Cl2 Hg1 O2 Pb1 Sn1 (Cm) by DFT (LDA) (remark: doubtful: it includes the strain energy of another functional's geometry) => energy of mixing from Pb2HgO2Cl2 and Sn2HgO2Cl2 in the C2/m structure -5.184 meV/atom